DFT results

amorphous InGaZnO₄ (a-InGaZnO₄), O atom (bonded to 2 Ga and 1 Zn; to 1 In, 1 Ga and 1 Zn without the defect; 2.76 Å from the defect) at interstitial H (charge -1; as a hydroxyl; nearest metals Zn at 2.3 Å, Ga at 2.3 Å, In at 2.6 Å, Ga at 2.7 Å and Ga at 3.2 Å) / r2SCAN (remark: not checked against measurements; a learned potential made the glass; it may ionize in a larger cell; metals trap two of the electrons, and in HSE06 such forms are almost never as stable as charge +1; includes a lasting rearrangement of the glass; without the cell's charged background, about 0.2 eV higher per unit of positive charge; with the core hole its sign may differ) / initial-state O 1s binding-energy shift (relative to its element's mean in the defect-free film): 0.18 eV / initial-state O 1s binding-energy shift (relative to the same atom without the defect): 0.30 eV
a-InGaZnO (In:Ga:Zn = 4:2:3), O atom (bonded to 2 In and 2 Zn; 3.24 Å from the defect) at an O vacancy holding one H (charge -1; as H on metal; the missing O was bonded to 2 In and 2 Zn; nearest metals In at 2.1 Å, Zn at 2.2 Å, Zn at 2.3 Å, In at 2.4 Å and In at 2.8 Å) / r2SCAN (remark: not checked against measurements; a learned potential made the glass; it may ionize in a larger cell; metals trap two of the electrons, and in HSE06 such forms are almost never as stable as charge +1; without the cell's charged background, about 0.2 eV higher per unit of positive charge; with the core hole its sign may differ) / initial-state O 1s binding-energy shift (relative to its element's mean in the defect-free film): 0.02 eV / initial-state O 1s binding-energy shift (relative to the same atom without the defect): 0.08 eV
amorphous indium gallium oxide with an atomic In:Ga ratio of 2:1, O atom (bonded to 3 In and 1 Ga; 2.69 Å from the defect) at interstitial H (charge -1; as a hydroxyl; nearest metals In at 2.4 Å, In at 2.6 Å, In at 2.7 Å, In at 2.8 Å and Ga at 3.1 Å) / r2SCAN (remark: not checked against measurements; a learned potential made the glass; metals trap two of the electrons, and in HSE06 such forms are almost never as stable as charge +1; without the cell's charged background, about 0.2 eV higher per unit of positive charge; with the core hole its sign may differ) / initial-state O 1s binding-energy shift (relative to its element's mean in the defect-free film): 0.04 eV / initial-state O 1s binding-energy shift (relative to the same atom without the defect): 0.04 eV
a-InGaZnO (In:Ga:Zn = 1:1:2), O atom (bonded to 2 In and 2 Zn; 3.16 Å from the defect) at interstitial H (charge -1; as H on metal; nearest metals Zn at 1.7 Å, Zn at 1.9 Å, In at 2.2 Å, Zn at 2.7 Å and Ga at 3.5 Å) / r2SCAN (remark: not checked against measurements; a learned potential made the glass; usually not the lowest form at this charge; without the cell's charged background, about 0.2 eV higher per unit of positive charge; with the core hole its sign may differ) / initial-state O 1s binding-energy shift (relative to its element's mean in the defect-free film): 0.31 eV / initial-state O 1s binding-energy shift (relative to the same atom without the defect): -0.19 eV